Simulation summary

Compound; System; Functional; Remark; Energy relative to the polar form [meV per 8-atom cell]
1L-NbOCl2 in the NbOI2-type phase; at +4% strain along the metal-oxygen chain axis with the other axis held, in a form with no polar shift, on the polar form's lattice; r2SCAN+rVV10; not checked against measurements; 368.57